Simulation summary

Within HSEsol, YLuBi2 (P4/mmm) (on the lattice of YUBi2) is found to have a density of states within about 0.2 eV of the Fermi level of 0.087 states/eV per atom.
Cd$_{2}$WVN$_{4}$ (No. 187) was studied in r2SCAN+SOC, where its density of states within about 0.2 eV of the Fermi level equals 0.262 states/eV per atom, its largest spin moment on one atom equals 0.939 μB and its largest orbital moment on one atom, in size equals 0.009 μB.
Ti$_{2}$TaCu$_{6}$ (No. 191) was studied in LAK, where its density of states within about 0.2 eV of the Fermi level equals 0.442 states/eV per atom.
Within r2SCAN meta-GGA, Sb$_{2}$O$_{2}$Se (No. 71) (at 1.5 GPa) is found to have a density of states within about 0.2 eV of the Fermi level of 0.055 states/eV per atom.